First-principles data

According to PBEsol + Boltzmann transport with a constant mean free path, Ca₂Na₂O₁₀Ta₃ (I4/mmm) (relaxed using the r2SCAN functional) (remark: not checked against measurements) has a transverse orbital magnetoresistance Δρ/ρ (averaged over three axes, with field times mean free path at 100 T nm) of 0.87 %, a transverse orbital magnetoresistance Δρ/ρ (averaged over three axes, with field times mean free path at 1000 T nm) of 56 %, a longitudinal orbital magnetoresistance Δρ/ρ (averaged over three axes, with field times mean free path at 100 T nm) of 0.31 % and a longitudinal orbital magnetoresistance Δρ/ρ (averaged over three axes, with field times mean free path at 1000 T nm) of 3.8 %.

According to r2SCAN + Boltzmann transport with a constant mean free path, γ''-NbNi₃ (I4/mmm) (relaxed using the r2SCAN functional) (remark: not checked against measurements) has a transverse orbital magnetoresistance Δρ/ρ (averaged over three axes, with field times mean free path at 100 T nm) of 0.19 %, a transverse orbital magnetoresistance Δρ/ρ (averaged over three axes, with field times mean free path at 1000 T nm) of 13 %, a longitudinal orbital magnetoresistance Δρ/ρ (averaged over three axes, with field times mean free path at 100 T nm) of 0.16 % and a longitudinal orbital magnetoresistance Δρ/ρ (averaged over three axes, with field times mean free path at 1000 T nm) of 11 %.

At the r2SCAN + Boltzmann transport with a constant mean free path level, Li3In2 (R-3m) (r2SCAN structure) (remark: not checked against measurements) shows a transverse orbital magnetoresistance Δρ/ρ (averaged over three axes, with field times mean free path at 100 T nm) of 0.82 %, a transverse orbital magnetoresistance Δρ/ρ (averaged over three axes, with field times mean free path at 1000 T nm) of 21 %, a longitudinal orbital magnetoresistance Δρ/ρ (averaged over three axes, with field times mean free path at 100 T nm) of 0.38 % and a longitudinal orbital magnetoresistance Δρ/ρ (averaged over three axes, with field times mean free path at 1000 T nm) of 16 %.

At the HSE06 + Boltzmann transport with a constant mean free path level, Ni₂Sc (Fd3̄m) (relaxed using the r2SCAN functional) (remark: not checked against measurements) shows a transverse orbital magnetoresistance Δρ/ρ (averaged over three axes, with field times mean free path at 100 T nm) of 2.2 %, a transverse orbital magnetoresistance Δρ/ρ (averaged over three axes, with field times mean free path at 1000 T nm) of 51 %, a longitudinal orbital magnetoresistance Δρ/ρ (averaged over three axes, with field times mean free path at 100 T nm) of 0.90 % and a longitudinal orbital magnetoresistance Δρ/ρ (averaged over three axes, with field times mean free path at 1000 T nm) of 15 %.

At the r2SCAN+SOC + Boltzmann transport with a constant mean free path level, GaGeSr (P6₃/mmc) (relaxed using the r2SCAN functional) (remark: not checked against measurements) shows a transverse orbital magnetoresistance Δρ/ρ (averaged over three axes, with field times mean free path at 100 T nm) of 1.6 %, a transverse orbital magnetoresistance Δρ/ρ (averaged over three axes, with field times mean free path at 1000 T nm) of 41 %, a longitudinal orbital magnetoresistance Δρ/ρ (averaged over three axes, with field times mean free path at 100 T nm) of 0.28 % and a longitudinal orbital magnetoresistance Δρ/ρ (averaged over three axes, with field times mean free path at 1000 T nm) of 8.0 %.

At the r2SCAN+SOC + Boltzmann transport with a constant mean free path level, B2 AgLi (relaxed using the r2SCAN functional) (remark: not checked against measurements) shows a transverse orbital magnetoresistance Δρ/ρ (averaged over three axes, with field times mean free path at 100 T nm) of 0.73 %, a transverse orbital magnetoresistance Δρ/ρ (averaged over three axes, with field times mean free path at 1000 T nm) of 25 %, a longitudinal orbital magnetoresistance Δρ/ρ (averaged over three axes, with field times mean free path at 100 T nm) of 0.086 % and a longitudinal orbital magnetoresistance Δρ/ρ (averaged over three axes, with field times mean free path at 1000 T nm) of 1.2 %.

According to PBEsol + Boltzmann transport with a constant mean free path, ZrMoSi (Pnma) (r2SCAN structure, axes b < a < c) (remark: not checked against measurements) has a transverse orbital magnetoresistance Δρ/ρ (averaged over three axes, with field times mean free path at 100 T nm) of 3.1 %, a transverse orbital magnetoresistance Δρ/ρ (averaged over three axes, with field times mean free path at 1000 T nm) of 76 %, a longitudinal orbital magnetoresistance Δρ/ρ (averaged over three axes, with field times mean free path at 100 T nm) of 1.4 % and a longitudinal orbital magnetoresistance Δρ/ρ (averaged over three axes, with field times mean free path at 1000 T nm) of 27 %.

According to LAK + Boltzmann transport with a constant mean free path, Cu₄KS₃ (P4/mmm) (relaxed using the r2SCAN functional) (remark: not checked against measurements) has a transverse orbital magnetoresistance Δρ/ρ (averaged over three axes, with field times mean free path at 100 T nm) of 0.71 %, a transverse orbital magnetoresistance Δρ/ρ (averaged over three axes, with field times mean free path at 1000 T nm) of 27 %, a longitudinal orbital magnetoresistance Δρ/ρ (averaged over three axes, with field times mean free path at 100 T nm) of 0.18 % and a longitudinal orbital magnetoresistance Δρ/ρ (averaged over three axes, with field times mean free path at 1000 T nm) of 2.6 %.

At the r2SCAN + Boltzmann transport with a constant mean free path level, ScAu2 (I4/mmm) (r2SCAN structure) (remark: not checked against measurements) shows a transverse orbital magnetoresistance Δρ/ρ (averaged over three axes, with field times mean free path at 100 T nm) of 0.41 %, a transverse orbital magnetoresistance Δρ/ρ (averaged over three axes, with field times mean free path at 1000 T nm) of 18 %, a longitudinal orbital magnetoresistance Δρ/ρ (averaged over three axes, with field times mean free path at 100 T nm) of 0.23 % and a longitudinal orbital magnetoresistance Δρ/ρ (averaged over three axes, with field times mean free path at 1000 T nm) of 9.6 %.

According to HSE06 + Boltzmann transport with a constant mean free path, Pt₃Sb (I4/mmm) (relaxed using the r2SCAN functional) (remark: not checked against measurements) has a transverse orbital magnetoresistance Δρ/ρ (averaged over three axes, with field times mean free path at 100 T nm) of 1.0 %, a transverse orbital magnetoresistance Δρ/ρ (averaged over three axes, with field times mean free path at 1000 T nm) of 49 %, a longitudinal orbital magnetoresistance Δρ/ρ (averaged over three axes, with field times mean free path at 100 T nm) of 0.20 % and a longitudinal orbital magnetoresistance Δρ/ρ (averaged over three axes, with field times mean free path at 1000 T nm) of 5.5 %.

According to r2SCAN+SOC + Boltzmann transport with a constant mean free path, Ca₂GePd₃ (R3̄m) (relaxed using the r2SCAN functional) (remark: not checked against measurements) has a transverse orbital magnetoresistance Δρ/ρ (averaged over three axes, with field times mean free path at 100 T nm) of 2.2 %, a transverse orbital magnetoresistance Δρ/ρ (averaged over three axes, with field times mean free path at 1000 T nm) of 62 %, a longitudinal orbital magnetoresistance Δρ/ρ (averaged over three axes, with field times mean free path at 100 T nm) of 1.1 % and a longitudinal orbital magnetoresistance Δρ/ρ (averaged over three axes, with field times mean free path at 1000 T nm) of 27 %.

According to PBEsol + Boltzmann transport with a constant mean free path, α-tungsten monoboride (relaxed using the r2SCAN functional) (remark: not checked against measurements) has a transverse orbital magnetoresistance Δρ/ρ (averaged over three axes, with field times mean free path at 100 T nm) of 1.3 %, a transverse orbital magnetoresistance Δρ/ρ (averaged over three axes, with field times mean free path at 1000 T nm) of 38 %, a longitudinal orbital magnetoresistance Δρ/ρ (averaged over three axes, with field times mean free path at 100 T nm) of 0.65 % and a longitudinal orbital magnetoresistance Δρ/ρ (averaged over three axes, with field times mean free path at 1000 T nm) of 19 %.